Computed values

Calculations on Mo3Co2NiSi3 (P3m1) with PET-OMat-S (machine-learned potential) yield a bulk modulus of 179 GPa.
Calculations on ZrRuFeSn (P-43m) with SevenNet-l3i5 (machine-learned potential) yield a transverse speed of sound in a polycrystal of 1.862 km/s and an elastic Debye temperature of 247.2 K.